Calculated properties

Calculations on BaGa4O7 (Pmn21, #31) with HSE06 yield a calculated largest Eg near the Fermi energy of 4.640 eV and a calculated E_gap (HOMO-LUMO) of 4.640 eV.

With PBEsol, we obtain for the (010) surface plane of Cs2NH5 (Cm, #8) (10.9 Å film) a calculated electronic band gap of 2.37 eV.

Calculations on a Hg substitutional on In in Pd7In (Fm-3m, #225) (1 in 4) with HSE06 yield a D(E) averaged from about 0.4 eV below to about 0.4 eV above EF of 0.940 states/eV per atom.

Calculations on a (10-10) film of Y6GaAs2 (about 14 Å thick (on the ordered crystal's own axes), with Sc for the outermost Y) with PBEsol yield a mean distance to the closest neighbouring atom of 2.893 Å, a z_max − z_min of the atomic positions of 11.38 Å and a distance from a substituent to the closest unsubstituted atom of the slab of 2.743 Å.